Simulation summary

RPBE predicts that nickel disilicide (NiSi2) in Fm-3m has a density of states within about 0.2 eV of the Fermi level of 0.294 states/eV per atom and a mean Fermi velocity of 6.550 10⁵ m/s.
r2SCAN+rVV10 predicts that ordered Si0.5Ge2.5N4 in I-4 (remark: doubtful) has a hole mass (harmonic mean over directions) of 1.429 m_e.